DFT results

| compound | symmetry | case | method | remark | result |
|---|---|---|---|---|---|
| am-InGaZnO$_4$ with a surface OH concentration of 6.9 per nm² | - | O atom (in C5H8InO3; bonded to H and In; accepting an H bond from O) of the adsorbed product of the step O-In(acac)2* + H2O → O-In(OH)(acac)* + Hacac (earlier: In(acac)3 binds at O-H and loses acac as Hacac), at a coverage of 0.86/nm² | PBEsol ΔSCF on r²SCAN+rVV10 geometries | its lab check passed, but had no case like this; one small patch, and a learned potential made the glass; the surface is metastable, as it has a lower form; the product may have lower forms | oxygen 1s ionisation energy referred to the adsorbate-free surface's vacuum level after calibration against a single measured line 535.94 eV; O 1s BE shift from the substrate signal 1.29 eV |
| α-Al2O3 | R-3c | C on O's site next to N on O's site, charge +1, spin 1, about C1 symmetry, nucleus: Al with 4 O at 1.75 to 2.18 Å, 1 N at 1.90 Å and 1 C at 2.02 Å, 2.02 Å from the atom with the most spin | PBEsol on HSE06 geometries | the ground state is unsure; the sign means little, as η is near 1 | ²⁷Al quadrupolar coupling constant -8.30 MHz |
| gaseous GeHFCl2 | - | name: dichlorofluorogermane | r²SCAN-D4//ωB97X-D3(BJ) | not checked against measurements | adiabatic ionization energy (AIE) 11.17 eV; adiabatic electron affinity EA_ad 1.43 eV; anion vertical detachment energy 3.24 eV |
| Cl on O's site in amorphous In-Ga-Zn oxide (In:Ga:Zn = 1:4:1) | - | at an O site originally bonded to Ga at 1.83 Å, Ga at 1.87 Å, In at 2.25 Å | HISS | a learned potential made the glass; not checked against measurements; one site in one model | (-/+) transition level below the conduction band -0.21 eV |
| L12 LaSn$_3$ | - | - | RPBE + Boltzmann transport with electron-phonon scattering | the same calculation in r2SCAN missed its lab check on Hall coefficients for a constant mean free path; may not be converged | ordinary Hall effect (OHE) coefficient at 295 K (weak field, negative for electrons) -0.050 ×10⁻¹⁰ m³/C; Hall mobility limited by electron-phonon scattering at T = 295 K 0.21 cm²/(V s) |
| gaseous Zr(N(CH3)2)3Cp | - | 10 Pa partial pressure, N$_2$ buffer gas at 100 Pa | unimolecular rate theory on PBE0-D3(BJ) | the same calculation in ωB97M-V missed its lab check on main-group rates | common logarithm of the total one-step unimolecular decomposition rate constant, in s⁻¹, at 100 °C -9.2; common logarithm of the total one-step unimolecular decomposition rate constant, in s⁻¹, at 200 °C -3.2; common logarithm of the total one-step unimolecular decomposition rate constant, in s⁻¹, at 300 °C 0.6; common logarithm of the total one-step unimolecular decomposition rate constant, in s⁻¹, at 400 °C 3.2; temperature giving a total first-order rate constant of 0.01 s⁻¹ for one-step unimolecular decomposition 230 °C |
| w-GaN:Gd with Gd at 8.33% of cation sites | - | (0001)-oriented film at -3% biaxial strain, single Ga$_{44}$Gd$_4$N$_{48}$ special quasirandom structure | r²SCAN+rVV10 | - | cell volume per cation 22.70 Å³; c/a ratio 1.696; ū (cell-averaged internal parameter) 0.3699; mean in-plane stress (tensile positive) -12.5 GPa |
| argutite (GeO$_2$) | - | $\mathrm{F_{O}}$–$\mathrm{v_{O}}$ center, ground-state configuration in each charge state | DFT-HSE06 | the supercell may bias an open shell's anisotropy; not checked against measurements | (+1/0) charge transition level above the VBM at -1.5% hydrostatic volume change 3.857 eV; (+1/0) charge transition level above the VBM at +1.5% hydrostatic volume change 3.594 eV; (+1/0) charge transition level above the VBM at -2% biaxial strain in the (001) plane 3.892 eV; (+1/0) charge transition level above the VBM at +2% biaxial strain in the (001) plane 3.580 eV; (+1/0) charge transition level above the VBM at -1% strain under uniaxial stress along [100], most favorable defect orientation 3.754 eV; (+1/0) charge transition level above the VBM at +1% strain under uniaxial stress along [100], most favorable defect orientation 3.709 eV |
| hydroxylated (001) surface of monoclinic HfO$_2$ with 7.6 bridging OH groups per nm² | - | band of the antisymmetric Hf-O stretch of O bonded to three Hf (mixed with the bend of OH bonded to three Hf; skeletal bend at Hf bonded to three Cl and three O; the 2nd highest in wavenumber of 3 such; one mode per cell) at the reacting site after the step O-H* + HfCl4 → O-HfCl3* + HCl, simulation cell of 1.1 nm² | DFT-PBEsol | the product may have lower forms | average length of the stretching bonds 2.048 Å |
| amorphous indium gallium zinc oxide (In:Ga:Zn = 5:1:6 in atomic ratio) with interstitial hydrogen | - | averaged across samples, E$_F$ at the CBM, relative to half the H$_2$ energy | DFT-r2SCAN | a learned potential made the glass; not checked against measurements | formation energy at the most stable site in charge state +1 -1.35 eV; formation energy of the charge -1 defect at its most stable site, with only hydrides counted in the -1 state 0.89 eV |
| neutral Si–N hydrolysis of Si(OH)$_3$-NH$_2$ (Si3N4 cluster model) in water | - | associative pathway in pure water, 4 extra explicit H2O | r²SCAN-D4/SMD//B3LYP-D4 | this method missed its lab check | free energy of the pre-reaction complex with respect to the isolated reactants at 25 °C 0.6 kJ mol⁻¹; free energy of TS1 (Si–O formation with H transfer) relative to the isolated reactants at 25 °C 34.7 kJ mol⁻¹; relative free energy ΔG of the adduct IM1 at 25 °C (separated reactants taken as zero) 32.4 kJ mol⁻¹; relative free energy at 25 °C of the adduct formed as the second intermediate, with the sum of the isolated reactants set to zero -12.9 kJ mol⁻¹; ΔG‡ for Si-N bond cleavage via TS3 measured from the separated reactants at 25 °C -0.2 kJ mol⁻¹; G$_{rel}$ of the product complex (25 °C, reference: infinitely separated reactants) -39.8 kJ mol⁻¹ |
| ThCr2Si2-type ScCo$_2$Si$_2$ | - | - | DFT-r2SCAN | not checked against measurements | Si-s fraction of the projected DOS at the Fermi energy 2 %; PDOS_Si-p(E$_F$)/ΣPDOS(E$_F$) 16 %; percentage Si d character of the projected density of states at the Fermi level 2 % |